First-principles data

ZrTi3O8 (P2/m) (-3% biaxial strain in the (100) plane) was studied in DFT-PBEsol (remark: doubtful), where its electron effective mass equals 0.86 m0. Mo3FeN4 (P2/m) (+1.5% uniaxial strain along [010]) was studied in DFT-PBE, where its V/N equals 10 Å³/atom.